Crystal  Symmetry  Theory  Remark  net magnetic moment μ [μB/atom]
triclinic Ba35ZnO36  P1  r2SCAN0  -  0.0
orthorhombic La2WO6  P212121  r2SCAN+U  -  0.0
Pt7Au3Se20  C2/m  r2SCAN+rVV10  -  0.0
forsterite (magnesium orthosilicate)  Pnma  HSEsol  -  0.0
Cs4SnTe3Se  Pnma  r2SCAN  -  0.0
Bi3Mn3O11  Pn-3  r2SCAN  -  0.5
tetragonal Zn2OSe  I-42d  HSE06  -  0.0
TlYO2  R-3m  r2SCAN+rVV10  -  0.0
hexagonal RaNiO3  P63/mmc  r2SCAN+U  -  0.0
cubic LiZrPt2  Fm-3m  r2SCAN  -  0.0
monoclinic La3GdW6O24  C2  r2SCAN  the magnetic order is undecided  0.2
orthorhombic Ni3CoTe8  Pmma  r2SCAN  -  0.0